NaLi5LaSb3 [R3m]
functional: r2SCAN+rVV10
D_calc: 4.32 g cm⁻³
decomposition energy ΔEd (compound minus competing phases): 5 meV/atom
cohesive energy of the solid: 3.07 eV/atom